ilmenite-type ZnTiO₃(0001) surface (space group R3̄), 4.6 Å film by r2SCAN -> mean distance to the closest neighbouring atom 1.880 angstrom, height difference between the highest and lowest nuclei in the film 2.927 angstrom, shortest interatomic contact 1.873 angstrom
CrS₂(110) surface (space group I4̄2d), 5.4 Å film by LDA (remark: doubtful: the cells may differ in a second way, such as a distortion that only some of them made, so their differences needn't come from the stated change) -> mean distance to the closest neighbouring atom 2.247 angstrom, height difference between the highest and lowest nuclei in the film 2.946 angstrom, shortest interatomic contact 2.142 angstrom
Ti2HfCN2 (space group Immm), (010) surface, 4.4 Å film by PBE -> mean distance to the closest neighbouring atom 2.120 angstrom, height difference between the highest and lowest nuclei in the film 2.280 angstrom, shortest interatomic contact 2.094 angstrom
Ge4SSe3 (space group Pmc21), sheet, 1 layer by rev-vdW-DF2 -> mean distance to the closest neighbouring atom 2.502 angstrom, vertical height h between the lowest and highest atoms 2.574 angstrom, cell parameter a 4.261 angstrom, lattice constant b 7.788 angstrom
Ni₂GeSi(010) surface (space group P2₁/m), 6.7 Å film by PBEsol -> mean distance to the closest neighbouring atom 2.264 angstrom, height difference between the highest and lowest nuclei in the film 5.220 angstrom, shortest interatomic contact 2.231 angstrom
NiAs-type PtSb (space group P63/mmc), (11-20) surface, 10.6 Å film by PBE -> mean distance to the closest neighbouring atom 2.702 angstrom, height difference between the highest and lowest nuclei in the film 8.483 angstrom, shortest interatomic contact 2.634 angstrom
ZrWC₂(112̄0) surface (space group P6̄m2), 6.1 Å film by PBEsol -> mean distance to the closest neighbouring atom 2.080 angstrom, height difference between the highest and lowest nuclei in the film 4.825 angstrom, shortest interatomic contact 1.976 angstrom
Na₂La₂Sb₂O(100) surface (space group Imm2), 7.0 Å film by PBE -> mean distance to the closest neighbouring atom 2.677 angstrom, height difference between the highest and lowest nuclei in the film 5.012 angstrom, shortest interatomic contact 2.216 angstrom
PdNiGeSi(010) surface (space group Pmn2₁), 10.9 Å film by PBEsol -> mean distance to the closest neighbouring atom 2.372 angstrom, height difference between the highest and lowest nuclei in the film 9.905 angstrom, shortest interatomic contact 2.350 angstrom
FeSi-type RuSi (space group P213), (001) surface, 11.7 Å film by PBEsol -> mean distance to the closest neighbouring atom 2.394 angstrom, height difference between the highest and lowest nuclei in the film 10.08 angstrom, shortest interatomic contact 2.376 angstrom
ScInGa2O6 (space group P-3m1), (10-10) surface, 8.6 Å film by PBEsol -> mean distance to the closest neighbouring atom 1.949 angstrom, height difference between the highest and lowest nuclei in the film 7.984 angstrom, shortest interatomic contact 1.816 angstrom
CoAl₇(010) surface (space group C2/m), 4.3 Å film by PBEsol -> mean distance to the closest neighbouring atom 2.604 angstrom, height difference between the highest and lowest nuclei in the film 2.964 angstrom, shortest interatomic contact 2.148 angstrom
MnBi₂Te₄ (space group R3̄m), two-dimensional crystal, 2 layers by r2SCAN+D3(BJ) -> mean distance to the closest neighbouring atom 2.986 angstrom, vertical height h between the lowest and highest atoms 24.70 angstrom, average interlayer distance d 13.86 angstrom
CoNi₃Si₄, (100)-oriented film, about 8 Å thick (on the ordered crystal's own axes), with Sn for the outermost Si by PBE -> mean distance to the closest neighbouring atom 2.307 angstrom, vertical height h between the lowest and highest atoms 7.656 angstrom, nearest-neighbour distance from a substitution site to the rest of the slab 2.580 angstrom
PtZnO₂ (space group P4/nmm), two-dimensional crystal, 1 layer by rev-vdW-DF2 -> mean distance to the closest neighbouring atom 2.057 angstrom, vertical height h between the lowest and highest atoms 3.736 angstrom, cell parameter a 3.995 angstrom
RhAl₃(110) surface (space group P4/mmm), 4.0 Å film by PBE -> mean distance to the closest neighbouring atom 2.597 angstrom, height difference between the highest and lowest nuclei in the film 2.051 angstrom, shortest interatomic contact 2.539 angstrom